First-principles data

DFT-LDA run on Ta₃TiC₃Si (space group Cm, no. 8), neutral V_C defect (next to 3 Ta and 2 Ti), 24-atom cell, from the pure elements (remark: doubtful: it includes the strain energy of another functional's geometry) finished: energy of formation = 1.70 eV
HSE run on FeCoGaSi (space group F4̄3m, no. 216), neutral V_Ga defect, 32-atom cell, from the pure elements (remark: doubtful: it includes the strain energy of another functional's geometry) finished: energy of formation = 0.25 eV